DFT results

Compound & Space group & Method & Shear modulus μ [GPa] & Young's modulus of elasticity [GPa] \\
\hline
Si2TeS3 & C2 & r2SCAN+rVV10 & 19 & 47 \\